Calculations on Re at a Σ = 11 (113)[1-10] symmetric tilt GB in body-centred cubic Mo (solute coverage of one atom per 0.99 nm²) with r2SCAN (remark: not checked against measurements) yield a surface binding energy of the solute relative to a substitutional site in bulk Mo, negative for binding, at the most stable site on either fracture surface of -0.13 eV.